[r2SCAN-D4//ωB97X-D3(BJ)] oxidative addition reaction PtCl2(CO)2 + H2S → PtH(SH)Cl2(CO)2 in the gas phase (remark: the same calculation in ωB97M-V missed its lab check on transition metals' reaction enthalpies): reaction enthalpy at 298 K = 105.8 kJ/mol